Computed values

Crystal; Space group; Method; Computed bandgap [eV]
Rh2Ni2AsP; P4mm, No. 99; hybrid DFT (HSE06); 0.00